Formula, Space group, System, Theory, Remark, Result
cassiterite (tin dioxide), -, "point defect W_Sn, in the growth that favours it most", r2SCAN with HSE06 band edges, further charges may be stable, defect formation energy at the valence band maximum (q = +2) -4.72 eV
ferroelectric orthorhombic zirconium dioxide, -, "point defect Ta_Zr, in the growth that favours it most", r2SCAN with HSE06 band edges, -, defect formation energy at the valence band maximum (q = 0) 0.82 eV
monoclinic lithium orthoantimonate, P2/c, "point defect C_O, site 4g at 0.28 0.4 0.51, in the growth that favours it most", r2SCAN with HSE06 band edges, -, defect formation energy at the valence band maximum (q = +3) -1.99 eV; defect formation energy at the valence band maximum (q = +2) 0.00 eV
KHfS2F, P21/m, "Nb on Hf's site, in the growth that favours it most", r2SCAN with HSE06 band edges, -, defect formation energy at the valence band maximum (q = +1) -0.79 eV; defect formation energy at the valence band maximum (q = 0) 0.86 eV; defect formation energy at the valence band maximum (q = -1) 3.33 eV
cubic barium zirconate, -, "point defect Ba_i, in the growth that favours it most", r2SCAN with HSE06 band edges, -, defect formation energy at the valence band maximum (q = +2) -0.59 eV
scheelite hafnium germanate, -, "point defect Hf_Ge, in the growth that favours it most", r2SCAN with HSE06 band edges, further charges may be stable, defect formation energy at the valence band maximum (q = 0) 0.65 eV
orthorhombic ZWP, Pbcn, "point defect Zr_W, in the growth that favours it most", r2SCAN with HSE06 band edges, -, defect formation energy at the valence band maximum (q = +1) 3.23 eV; defect formation energy at the valence band maximum (q = -1) 6.47 eV; defect formation energy at the valence band maximum (q = -2) 8.53 eV
V2O5, Pnma, "Mo on V's site, site 4c at 0.37 0.25 0.02, in equilibrium with the phases into which the crystal would decompose", r2SCAN+rVV10 with HSE06 band edges, -, defect formation energy at the valence band maximum (q = +1) -2.21 eV; defect formation energy at the valence band maximum (q = 0) 0.51 eV; defect formation energy at the valence band maximum (q = -1) 4.91 eV
monoclinic Tl3Cu3Ta2S8, C2, "point defect Mn_Ta, in the growth that favours it most", r2SCAN+rVV10 with HSE06 band edges, -, defect formation energy at the valence band maximum (q = 0) 0.74 eV
orthorhombic barium tetratitanate, Pmmn, "point defect K_Ba, in the growth that favours it most", r2SCAN with HSE06 band edges, -, defect formation energy at the valence band maximum (q = +2) -1.09 eV
BaSi4O9, P321, "Cl on O's site, site 6g at 0.11 0.79 0.33, in the growth that favours it most", r2SCAN with HSE06 band edges, further charges may be stable, defect formation energy at the valence band maximum (q = +1) -0.88 eV
pseudowollastonite-type barium germanate, -, "point defect Sb_Ge, site 8f at 0.12 0.46 0.25, in the growth that favours it most", r2SCAN with HSE06 band edges, -, defect formation energy at the valence band maximum (q = +1) -1.55 eV; defect formation energy at the valence band maximum (q = 0) 1.50 eV; defect formation energy at the valence band maximum (q = -1) 4.91 eV
theta-aluminum oxide, -, "point defect Ti_Al, site 4i at 0.34 0 0.18, in the growth that favours it most", r2SCAN with HSE06 band edges, -, defect formation energy at the valence band maximum (q = 0) 0.58 eV
orthorhombic BaCaO2, Pnma, "point defect K_Ba, in the growth that favours it most", r2SCAN with HSE06 band edges, -, defect formation energy at the valence band maximum (q = 0) 0.65 eV
monoclinic Ba2LaNbO6, C2/m, "point defect Ti_Nb, in the growth that favours it most", r2SCAN with HSE06 band edges, -, defect formation energy at the valence band maximum (q = -1) 2.69 eV
monoclinic BaPd(SO4)2, C2/m, "point defect Cl_O, site 4i at 0.36 0 0.03, in the growth that favours it most", r2SCAN with HSE06 band edges, -, defect formation energy at the valence band maximum (q = +1) 0.44 eV